{"formula": "Ru self-diffusion along the coincidence interface of Ru(0001) with Ti-terminated TiN(111)", "case": "16:13 lattice match, 13.9° rotation, strains of 0.3% and 0.3% in TiN", "xc": "DFT (PBEsol)", "remark": "the same calculation in r2SCAN missed its lab check; an idealized interface", "vacancy formation energy of Ru [eV]": 1.83, "Ru self-interstitial atom formation energy [eV]": 4.46}